First-principles data

Task: estimate the r²SCAN result for Li2Cd3H (space group P-3m1).
Answer: energy of formation -0.17 eV/atom

Q: What does r²SCAN give for BaZnTiO4 (space group P1)?
A: The energy of formation is -2.84 eV/atom.